Q: What does r²SCAN give for Sr3Sn4Bi (I4/mcm)?
A: The interband contribution to ε_2 at 0.5 eV is 23, the interband contribution to ε_2 at 0.75 eV is 13, the interband contribution to ε_2 at 1 eV is 21, the interband contribution to ε_2 at 1.25 eV is 29, the interband contribution to ε_2 at 1.5 eV is 28 and the interband contribution to ε_2 at 2 eV is 21.

Task: estimate the r²SCAN result for LaPdIn (P-62m).
Answer: interband contribution to ε_2 at 3 eV 12 and interband contribution to ε_2 at 5 eV 7.3

Q: What does r²SCAN give for Zr4CuSi4 (C2/m)?
A: The interband contribution to ε_2 at 0.5 eV is 26, the interband contribution to ε_2 at 0.75 eV is 33, the interband contribution to ε_2 at 1 eV is 34, the interband contribution to ε_2 at 1.25 eV is 29, the interband contribution to ε_2 at 1.5 eV is 25 and the interband contribution to ε_2 at 2 eV is 19.

Task: estimate the r²SCAN result for NiPdAuIn (Pmmm).
Answer: interband contribution to ε_2 at 3 eV 9.8 and interband contribution to ε_2 at 5 eV 6.7

Q: What does r²SCAN give for NbNi4In (Cmcm)?
A: The interband contribution to ε_2 at 3 eV is 23 and the interband contribution to ε_2 at 5 eV is 7.7.

Task: estimate the r2SCAN+rVV10 result for AsIF3 (Pc).
Answer: interband contribution to ε_2 at 3 eV 0.69 and interband contribution to ε_2 at 5 eV 0.15

Task: estimate the r²SCAN result for HfNb5C4 (C2/m).
Answer: interband contribution to ε_2 at 0.5 eV 54, interband contribution to ε_2 at 0.75 eV 36, interband contribution to ε_2 at 1 eV 30, interband contribution to ε_2 at 1.25 eV 27, interband contribution to ε_2 at 1.5 eV 27 and interband contribution to ε_2 at 2 eV 20

Task: estimate the r²SCAN result for Pd7SnP2 (I4/mmm).
Answer: interband contribution to ε_2 at 3 eV 10 and interband contribution to ε_2 at 5 eV 7.2

Task: estimate the r²SCAN result for Sc2Rh3In2 (R-3m).
Answer: interband contribution to ε_2 at 3 eV 9.4 and interband contribution to ε_2 at 5 eV 9.9

Q: What does r²SCAN give for VFeRuGa (F-43m)?
A: The interband contribution to ε_2 at 0.5 eV is 10, the interband contribution to ε_2 at 0.75 eV is 19, the interband contribution to ε_2 at 1 eV is 31, the interband contribution to ε_2 at 1.25 eV is 25, the interband contribution to ε_2 at 1.5 eV is 37 and the interband contribution to ε_2 at 2 eV is 51.

Q: What does r2SCAN+rVV10 give for Sr2Pd3Sb3 (Immm)?
A: The interband contribution to ε_2 at 3 eV is 9.4 and the interband contribution to ε_2 at 5 eV is 6.6.

Q: What does r²SCAN give for Nb4C2SbP (P-6m2)?
A: The interband contribution to ε_2 at 3 eV is 13 and the interband contribution to ε_2 at 5 eV is 12.

Q: What does r2SCAN+rVV10 give for Sr2GaSnBi (Pmmn)?
A: The interband contribution to ε_2 at 3 eV is 13 and the interband contribution to ε_2 at 5 eV is 7.7.

Task: estimate the r²SCAN result for Zr3Rh (Cmcm).
Answer: interband contribution to ε_2 at 3 eV 16 and interband contribution to ε_2 at 5 eV 10

Task: estimate the r²SCAN result for Cu3Ag (C2/m).
Answer: interband contribution to ε_2 at 3 eV 6.1 and interband contribution to ε_2 at 5 eV 5.4

Q: What does r2SCAN+rVV10 give for Tb4Sb3 (I-43d)?
A: The interband contribution to ε_2 at 3 eV is 12 and the interband contribution to ε_2 at 5 eV is 11.